Simulation summary

We ran HSE06 on silicon substituting for aluminum (site 1 of 2) in Al2YInN4 [P3m1] ((0001) biaxial strain ε∥ = +3% (ordered-cell indexing), 1 of 8 sublattice sites) and found that its computed width of the largest electronic gap close to EF is 2.008 eV and its computed energy gap between occupied and unoccupied states is 0.000 eV. We ran PBEsol on a neutral As vacancy in ZrNbCAs [P-3m1] (32-atom cell, from the pure elements) and found that its formation energy E_f is 2.98 eV. When a (11-20)-oriented surface of KClF2 [R-3m] (t_film = 10.8 Å) is calculated with r2SCAN, the ionisation energy is 6.67 eV. When VCoO4 [C2/m] is calculated with HSE06, the computed width of the largest electronic gap close to EF is 3.444 eV and the computed energy gap between occupied and unoccupied states is 3.444 eV. We ran r²SCAN+D3(BJ) on a (100)-oriented surface of SrBa2B2O6 [C2/m] (t_film = 8.5 Å) and found that its ionisation energy is 4.13 eV. We ran r2SCAN on a (001)-oriented surface of CoLaC [P21/c] (t_film = 11.1 Å) and found that its E_vac − EF is 2.73 eV. We ran PBEsol on a neutral In vacancy (8-fold site) in Y3In4 [R-3] (28-atom cell) and found that its average DOS within approximately ±0.4 eV of the Fermi level is 0.683 states/eV per atom. When a neutral oxygen vacancy (site 2 of 4) in NbNaO3 (phase Q) (simulation box of 40 atoms) is calculated with PBEsol (remark: doubtful), the total magnetization of the cell is 0.222 μ_B and the max. atomic spin moment ms is 0.009 μ_B. We ran r2SCAN on Al substituting for V in L10 VIr [P4/mmm] (1 in 16) and found that its average DOS within approximately ±0.4 eV of the Fermi level is 0.960 states/eV per atom. We ran SevenNet-0 (machine-learned potential) on tin substituting for germanium in Ti2Hf3Ge3 [P63/mcm] (1/12 substitution) and found that its substitutional energy is 0.97 eV. We ran PBEsol on molybdenum substituting for iron (site 3 of 4) in Pt3Co7Fe4 [P4mm] (25% Mo doping) and found that its average DOS within approximately ±0.4 eV of the Fermi level is 0.995 states/eV per atom, its spin polarisation in the vicinity of the Fermi level is -39.38 %, its total magnetization of the cell is 20.04 μ_B and its max. atomic spin moment ms is 2.704 μ_B. We ran r²SCAN+D3(BJ) on Bi3Te4 [C2/m] and found that its average DOS within approximately ±0.4 eV of the Fermi level is 0.426 states/eV per atom. We ran r²SCAN+SOC on a (11-20)-oriented surface of AlPt2Ba2 [R-3m] (t_film = 4.4 Å) (remark: doubtful: it includes the strain energy of another functional's geometry) and found that its specific surface energy is 0.66 J/m^2. When Ba3PbCa4Te8 [I4/mmm] is calculated with r2SCAN, the average electron effective mass is 0.40 m₀. When Mg2GeSe4 [Fd-3m] is calculated with CAM-B3LYP, the computed band gap is 2.85 eV. In the lab, Mg2GeSe4 (orthorhombic, Pnma) shows a band gap of 2.02 eV (single crystal). We ran vdW-DF3-opt1 on Cu2VZrGe4 [P4mm] and found that its average DOS within approximately ±0.4 eV of the Fermi level is 0.360 states/eV per atom.